r²SCAN+rVV10 gives Fd-3m MgAl2O4(100) on Pm-3m RuAl(100) (remark: an idealized interface; this method failed its lab check) an inverse interface capacitance with frozen ions of 0.1 m²/F and an added equivalent oxide thickness with frozen ions of 0.0 Å.